Simulation summary

At the transition-state theory on HSE06-D3(BJ)//r2SCAN+rVV10 (no better than guessing on published processes) level, the initial uptake of Ge2H6 with no inhibitor on bare Ge(100) in the p(2×2) buckled-dimer reconstruction relative to OH-terminated amorphous SiO2 (4.1 groups/nm²) (p_precursor = 10 Pa) (remark: r2SCAN+rVV10 missed its lab check on sticking probabilities; first steps on ideal surfaces, not a film's selectivity; one patch of a glass that a learned potential made; the limits are for a further step that takes 1 s or no time; the slab has a lower form; this approach missed its lab check on selectivity; uptake on bare Ge may be too low) shows a lower limit on log10 of the uptake rate on the bare Ge surface normalized to that on SiO2 at 400 °C of 11.0, a lower limit on log10 of the uptake rate on the bare Ge surface normalized to that on SiO2 at 500 °C of 8.2, a lower limit on log10 of the uptake rate on the bare Ge surface normalized to that on SiO2 at 600 °C of 6.0, an upper bound on log10 of the ratio of the uptake rate on bare Ge to that on SiO2 at 400 °C of 12.2, an upper bound on log10 of the ratio of the uptake rate on bare Ge to that on SiO2 at 500 °C of 10.9 and an upper bound on log10 of the ratio of the uptake rate on bare Ge to that on SiO2 at 600 °C of 9.9.